Computed values

Crystal & Symmetry & Case & Method & Remark & Result \\
\hline
BiSbSe$_{2}$Te & R3m & isolated sheet, 3 layers thick & hybrid DFT (HSE06) & doubtful & ionization energy 5.5 eV \\
Cd$_{4}$CsAs$_{3}$ & R$\bar{3}$m & (11$\bar{2}$0) slab, slab thickness = 6.7 Å & DFT (r2SCAN) & - & mean distance to the nearest neighbour 2.784 Å; distance between the film's outermost nuclei 5.463 Å; shortest distance between two atoms 2.585 Å \\
Ge$_{3}$H & - & isolated sheet, fluorine replacing the outermost hydrogen & PBE+D3(BJ) & - & ionization energy 7.2 eV \\
WGeSi & Cmcm & (001) slab, slab thickness = 9.3 Å & PET-OMat-S (machine-learned potential) & - & surface energy 1.7 J/m2 \\
Zr$_{3}$HfN$_{4}$ & Fmmm & - & WC & - & density of states within about 0.4 eV of the Fermi level 0.311 states/eV per atom \\
SnSe$_{2}$ & P6$_{2}$22 & (10$\bar{1}$1) slab, slab thickness = 10.1 Å & r2SCAN+D3(BJ) & doubtful: the cells may differ in a second way, such as a distortion that only some of them made, so their differences needn't come from the stated change & ionization energy 6.2 eV \\
TiGeSi & Fdd2 & (010) slab, slab thickness = 6.5 Å & RPBE & - & work function 3.6 eV \\
In$_{2}$TeSe & Cm & isolated sheet, 2 layers thick & PBE+D3(BJ) & - & calculated band gap 0.8 eV \\
TiPS3 & R-3 & sheet, 1 layer & PBE+D3(BJ) & doubtful & net moment 0.1 μB/atom \\
rhombohedral Bi2Se3 & R-3m & sheet, 1 layer & PBE+D3 & - & electron affinity 5.0 eV \\
Zn$_{2}$Ca$_{2}$S$_{3}$Se & P3m1 & (11$\bar{2}$0) slab, slab thickness = 6.3 Å & DFT (r2SCAN) & - & calculated smallest direct gap 2.891 eV \\
CuSn4 & Ccce & (110) surface, 5.5 Å film & MS2 & - & calculated band gap 0.0 eV \\